Computed values

* wolframite-type MoMnO4: r2SCAN+U+rVV10 min. optical phonon freq. (Γ point) 105 1/cm